Ge$_{2}$O$_{3}$, S on the O site in a sheet, 1/18 substitution / rMS-RPBEl (remark: doubtful) / E$_{vac}$ − E$_{VBM}$ 5.88 eV
Hf$_{3}$Zr$_{2}$S$_{9}$Te, isolated sheet / DFT-HSE06 / E$_{vac}$ − E$_{VBM}$ 5.70 eV
SrTiF6, (110) film, about 9 Å thick (on the ordered crystal's own axes), with H for the outermost F / DFT-HSE06 / E$_{vac}$ − E$_{VBM}$ 5.58 eV
ZrSHBr, isolated sheet / optB86b-vdW (remark: doubtful) / E$_{vac}$ − E$_{VBM}$ 6.83 eV
cubic SrGeF$_{6}$(110) surface in Fm$\bar{3}$m, #225, t$_{film}$ = 14.9 Å / DFT-r2SCAN / E$_{vac}$ − E$_{VBM}$ 8.27 eV
tetragonal Cu$_{2}$CdSiS$_{4}$(100) surface in I$\bar{4}$2m, #121, t$_{film}$ = 10.8 Å / DFT (LDA) / E$_{vac}$ − E$_{VBM}$ 5.80 eV
Ba4CaTe5 in R-3m, (11-20) surface, 7.2 Å film / DFT-PBEsol / E$_{vac}$ − E$_{VBM}$ 3.70 eV
monoclinic Pt$_{2}$Se$_{3}$Te in C2/m, #12, isolated sheet, 1-layer-thick film / mTASK / E$_{vac}$ − E$_{VBM}$ 5.17 eV
Li2RaSnSe4 in I-42m, (100) surface, 3.6 Å film / DFT-HSE06 / E$_{vac}$ − E$_{VBM}$ 6.24 eV
monoclinic CsHgFCl$_{2}$(010) surface in P2$_{1}$/m, #11, t$_{film}$ = 4.5 Å / sX-LDA (remark: doubtful: the cells may differ in a second way, such as a distortion that only some of them made, so their differences needn't come from the stated change) / E$_{vac}$ − E$_{VBM}$ 7.62 eV
MgInVCl6 in P312, (11-20) surface, 9.5 Å film / DFT-HSE06 / E$_{vac}$ − E$_{VBM}$ 7.29 eV
trigonal Cs$_{2}$Y$_{2}$S$_{3}$Te(11$\bar{2}$0) surface in P3m1, #156, t$_{film}$ = 8.3 Å / DFT-r2SCAN / E$_{vac}$ − E$_{VBM}$ 4.07 eV
cubic Mg$_{2}$Si(311) surface, t$_{film}$ = 11.4 Å / HSE12s / E$_{vac}$ − E$_{VBM}$ 3.78 eV
Sn$_{2}$NiF$_{6}$, isolated sheet / DFT-r2SCAN / E$_{vac}$ − E$_{VBM}$ 7.09 eV
monoclinic BiGaO$_{3}$(001) surface in P2$_{1}$/c, #14, t$_{film}$ = 3.8 Å / vdW-DF-C09 / E$_{vac}$ − E$_{VBM}$ 5.84 eV
Y2GeCl2 in R-3m, sheet, 3 layers / DFT (LDA) / E$_{vac}$ − E$_{VBM}$ 4.58 eV
SrS3 in Aea2, (010) surface, 8.1 Å film / DFT-r2SCAN / E$_{vac}$ − E$_{VBM}$ 5.19 eV
trigonal Ge$_{3}$Si$_{2}$C(11$\bar{2}$0) surface in P3m1, #156, t$_{film}$ = 7.3 Å / DFT-HSE06 / E$_{vac}$ − E$_{VBM}$ 4.81 eV
orthorhombic Fr$_{2}$Ni$_{3}$S$_{4}$(110) surface in Fmmm, #69, t$_{film}$ = 10.1 Å / DFT-HSE06 / E$_{vac}$ − E$_{VBM}$ 3.80 eV
NaSe in P63/mmc, (11-20) surface, 9.3 Å film / DFT-PBEsol / E$_{vac}$ − E$_{VBM}$ 4.00 eV
Bi$_{2}$Sb$_{4}$S$_{4}$Te$_{5}$, Sn on the Bi site (next to 2 S and 4 Te) in a sheet, 1/4 substitution / HISS (remark: doubtful) / E$_{vac}$ − E$_{VBM}$ 5.41 eV
orthorhombic In$_{2}$PAs(010) surface in Pmc2$_{1}$, #26, t$_{film}$ = 21.9 Å / DFT-HSE06 / E$_{vac}$ − E$_{VBM}$ 5.26 eV
ZnHfN2 in P3m1, (11-20) surface, 4.8 Å film / r²SCAN+rVV10 / E$_{vac}$ − E$_{VBM}$ 4.41 eV
rhombohedral NiCuF$_{6}$(11$\bar{2}$0) surface in R$\bar{3}$, #148, t$_{film}$ = 12.2 Å / r²SCAN+rVV10 (remark: doubtful: the run may have ended in a false, metastable or unconverged electronic or spin state) / E$_{vac}$ − E$_{VBM}$ 9.18 eV